Simulation summary

Crystal; Space group; Theory; Remark; Net moment [μB per atom]
chalcopyrite CuS2Tl; I-42d; r²SCAN; -; 0.00
hexagonal As4Co6Mn; P-6m2; r²SCAN; the magnetic order is undecided; 0.68
cubic Bi4O12Si3; I-43d; r²SCAN; -; 0.00
monoclinic O8Sr2V3; C2/m; r²SCAN+U; the magnetic order is undecided; 0.23
tetragonal NaRbS; P4/nmm; r²SCAN+rVV10; -; 0.00
orthorhombic AlNOZn; Pmc2_1; r²SCANh; -; 0.00
Cu2HgSiSeS3; Cm; HSEsol; -; 0.00
monoclinic O5V2; C2/m; r²SCAN+D4; -; 0.00
tetragonal Ag12Sr; I4/mmm; r²SCAN; -; 0.00
tetragonal O4PrV; I4_1/a; r²SCAN; 4f moments left out; 0.00
Cd2GeO4; Pnma; HSE; -; 0.00
monoclinic As2Cu2O7; C2/m; r²SCAN+U; -; 0.00